Calculated properties

When the reaction MoO2Br* + H2 → MoHOBr(OH)* on amorphous HfO2 with 6.7 OH/nm², functionalized by O-H* + MoO2Br2 → O-MoO2Br* + HBr (1.19 nm² periodic slab, gas held at 10 Pa) is calculated with transition-state theory on r2SCAN+rVV10 (remark: not checked against measurements; one patch of a glass that a learned potential made; the product can fall back, so it assumes a further step that takes 1 s; with estimated vibrations), the log10 of the net rate per site in s⁻¹ at 150 °C, for this reaction in the absence of competing ones is -18.8, the log10 of the net rate per site in s⁻¹ at 250 °C, for this reaction in the absence of competing ones is -17.5, the log10 of the net rate per site in s⁻¹ at 350 °C, for this reaction in the absence of competing ones is -16.6 and the log10 of the net rate per site in s⁻¹ at 450 °C, for this reaction in the absence of competing ones is -16.0. We ran transition-state theory on r2SCAN+rVV10 on the reaction Ru(acac)2(CO)2 → RuC12H14O6* (in which its C bonds to the surface's O; Ru(acac)2(CO)2 = bis(acetylacetonato)dicarbonylruthenium) on hydroxylated monoclinic ZrO2(-111), with 4.5 bridging OH per nm² (1.33 nm² cell, gas at 10 Pa) (remark: this method missed its lab check on sticking probabilities; crowded by its periodic images; includes a rearrangement of the surface; the adsorbed molecule has a nearly broken bond; the saddle may be that of another motion; with estimated vibrations) and found that its log10(A / s⁻¹) for the reaction from the adsorbed state at 250 °C is 14.0 and its log k (base 10, k in s⁻¹) for the surface reaction from the adsorbed state at 250 °C is -12.2. When TiBr4 adsorbed on a full inhibitor layer of (dimethylamino)trimethylsilane (bound by SiMe3(NMe2) + H* → SiC3H9* + C2H7N; 2.8 per nm²), less one molecule per cell, on a-SiO2 slab with 4.1 surface OH per nm² (A = 1.45 nm² per cell) is calculated with transition-state theory on optB88-vdW//r2SCAN+rVV10 (remark: not checked against measurements; one patch of a glass that a learned potential made; the slab has a lower form; with estimated vibrations), the lg(k_des/s⁻¹), molecular desorption, T = 250 °C is 11.4 and the lg(k_des/s⁻¹), molecular desorption, T = 400 °C is 12.7. We ran rev-vdW-DF2//r2SCAN+rVV10 on the reaction Hf(NMe2)4 → C8H23HfN4* + H* (by C-H scission; Hf(NMe2)4 = tetrakis(dimethylamido)hafnium) at a full inhibitor layer of phenol (bound by phenol → C6H5O* + ½ H2; 2.5 per nm²) on bare Ru(0001) (1.57 nm² cell) (remark: not checked against measurements) and found that its ΔE‡ relative to the separated reactants is 0.18 eV, its activation barrier from the adsorbed state is 0.93 eV, its ΔETS = ETS(with inhibitor) − ETS(without inhibitor), best site on each surface is 3.01 eV and its ΔE_rxn (separated reactants → adsorbed products) is -0.62 eV. When tetrakis(dimethylamido)hafnium adsorbed on a full inhibitor layer of (tert-butyl)(dimethylamino)dimethylsilane (bound by SiMe2(tBu)(NMe2) → SiC8H20N* + ½ H2; 2.0 per nm²), less one molecule per cell, on bare W(110) (1.48 nm² cell) is calculated with r2SCAN+rVV10 (remark: not checked against measurements), the molecular adsorption energy (negative if bound) is -1.17 eV. We ran transition-state theory on optB88-vdW//r2SCAN+rVV10 on the reaction Ru(PhEt)(Et-chd) → Ru(PhEt)* + Et-chd* (Ru(PhEt)(Et-chd) = (1-ethyl-1,4-cyclohexadiene)(ethylbenzene)ruthenium) at a full inhibitor layer of pyridine (bound by pyridine → C5H4N* + ½ H2; 4.7 per nm²) on Cu(111) (clean surface) (1.48 nm² periodic slab, gas held at 10 Pa) (remark: not checked against measurements; a surface atom is drawn up, over an unknown barrier; from a constrained structure, not a true saddle; its electronic state is in doubt; with estimated vibrations) and found that its log k (base 10, k in s⁻¹) for the surface reaction from the adsorbed state at 250 °C is -19.3. We ran rev-vdW-DF2//r2SCAN+rVV10 on tricarbonyl(2,3-dimethylbutadiene)ruthenium adsorbed on (2×1)-reconstructed Si(100) with each dimer capped by one OH and one H (OH groups all on the same side of the row) (A = 1.18 nm² per cell) (remark: not checked against measurements) and found that its molecular adsorption energy (negative if bound) is -0.63 eV. When the reaction Hf(NMe2)4 → Hf(NMe2)3* + NMe2* (Hf(NMe2)4 = tetrakis(dimethylamido)hafnium) at a full inhibitor layer of butylphosphonic acid (bound by BuPO3H2 + OH* → PC4H10O3* + H2O; 3.4 per nm²), less one molecule per cell, on amorphous MoO3 with 4.1 OH/nm² (model of the native oxide on Mo) (A = 1.46 nm² per cell) is calculated with optB88-vdW//r2SCAN+rVV10 (remark: not checked against measurements; a structure isn't fully relaxed; one patch of a glass that a learned potential made; other bonds change too; the reference layer relaxed to a lower form), the ΔE_rxn (separated reactants → adsorbed products) is -2.57 eV. We ran r2SCAN+rVV10 on the reaction Ru(tmm)(CO)3 → Ru(tmm)(CO)2* + CO* (Ru(tmm)(CO)3 = tricarbonyl(trimethylenemethane)ruthenium) at a full inhibitor layer of 1,2-ethanedithiol (bound by ethanedithiol → C2H5S2* + ½ H2; 3.4 per nm²) on clean (100) surface of TiN (A = 1.78 nm² per cell) (remark: not checked against measurements; the reference layer relaxed to a lower form) and found that its ΔE_rxn (separated reactants → adsorbed products) is 0.25 eV. We ran transition-state theory on rev-vdW-DF2//r2SCAN+rVV10 (no better than guessing on published processes) on the initial uptake of tris(acetylacetonato)ruthenium with no inhibitor on clean (0001) surface of ruthenium in comparison with amorphous HfO2 bearing 6.7 OH per square nanometer (p_precursor = 10 Pa) (remark: this method missed its lab check on sticking probabilities; first steps on ideal surfaces, not a film's selectivity; one patch of a glass that a learned potential made; this approach missed its lab check on selectivity; uptake on Ru(0001) may be too high) and found that its orders of magnitude by which uptake on Ru(0001) is faster than on HfO2 at 150 °C is 10.6, its orders of magnitude by which uptake on Ru(0001) is faster than on HfO2 at 250 °C is 10.1 and its orders of magnitude by which uptake on Ru(0001) is faster than on HfO2 at 350 °C is 9.8. We ran r2SCAN+rVV10 on the reaction N-H* + Hf(OtBu)4 → N-Hf(OtBu)3* + tBuOH (Hf(OtBu)4 = tetrakis(tert-butoxo)hafnium) on amorphous Si3N4 with F and NH surface densities of 4.3 and 4.3 nm⁻², respectively (A = 1.16 nm² per cell) (remark: this method missed its lab check on barriers; crowded by its periodic images; its edge-sharing tetrahedra may be unusually reactive; one patch of a glass that a learned potential made; the slab has a lower form) and found that its activation barrier from the adsorbed state is 0.67 eV and its ΔE‡ relative to the separated reactants is -0.58 eV. We ran transition-state theory on optB88-vdW//r2SCAN+rVV10 on bis(acetylacetonato)dioxomolybdenum adsorbed on OH-covered Cu2O(100) (5.6 bridging OH per nm²), a model for native Cu oxide (A = 1.43 nm² per cell) (remark: not checked against measurements; crowded by its periodic images) and found that its Arrhenius desorption activation energy of the intact molecule at 250 °C is 1.41 eV, its lg(k_des/s⁻¹), molecular desorption, T = 150 °C is 3.9, its lg(k_des/s⁻¹), molecular desorption, T = 250 °C is 7.1, its lg(k_des/s⁻¹), molecular desorption, T = 350 °C is 9.3 and its lg(k_des/s⁻¹), molecular desorption, T = 450 °C is 10.8. We ran r2SCAN+rVV10 on MoO2Cl2 adsorbed on a full inhibitor layer of CF3C2H4SH (bound by CF3C2H4SH → C3H4SF3* + ½ H2; 5.9 per nm²), less one molecule per cell, on Mo(110) (clean surface) (A = 1.54 nm² per cell) (remark: it binds more strongly between the inhibitors; the reference layer relaxed to a lower form) and found that its shortest O–H distance between the molecule and an inhibitor (O in the molecule, H in the inhibitor) is 2.35 Å, its z(Mo, precursor) − z(top heavy atom, undisturbed layer) is 1.1 Å and its net charge of the adsorbed molecule by Bader charge analysis is -0.01 e. We ran transition-state theory on r2SCAN+rVV10 on H2O adsorbed on a full inhibitor layer of acetic acid (bound by AcOH + OH* → C2H3O2* + H2O; 3.8 per nm²) on disordered RuO2 layer on Ru(0001), with 3.8 OH per nm² (a model of ruthenium's native oxide) (1.57 nm² cell, gas at 10 Pa) (remark: this method missed its lab check on layers' densities and losses; one patch of a glass that a learned potential made) and found that its log10 of the equilibrium site occupancy (fraction of sites) by the intact molecule at 250 °C, neglecting reactions is -0.6. We ran transition-state theory on r2SCAN+rVV10 on the reaction O-H* + MoO2(acac)2 → O-MoO2(acac)* + Hacac (MoO2(acac)2 = bis(acetylacetonato)dioxomolybdenum) at a full inhibitor layer of bis(dimethylamino)dimethylsilane (bound by SiMe2(NMe2)2 + H* → SiC4H12N* + C2H7N; 1.8 per nm²), less one molecule per cell, on amorphous Al2O3 with 7.2 OH per nm² (1.11 nm² cell, gas at 10 Pa) (remark: not checked against measurements; crowded by its periodic images; from a constrained structure, not a true saddle; one patch of a glass that a learned potential made; the slab has a lower form; the true top may be higher; with estimated vibrations) and found that its log10(A / s⁻¹) for the reaction from the adsorbed state at 250 °C is 13.1. When H2 adsorbed on a-Ta2O5 at 4.7 OH nm⁻² with surface-bound O-Mo(PhEt)(PhEt·H)* from the bis(ethylbenzene)molybdenum + O-H* step that moves H onto a PhEt ring (A = 1.27 nm² per cell) is calculated with HSE06-D3(BJ)//r2SCAN+rVV10 (remark: not checked against measurements; includes a rearrangement of the surface; one patch of a glass that a learned potential made; the precursor's own reaction is doubtful; the slab has a lower form), the molecular adsorption energy (negative if bound) is -0.21 eV.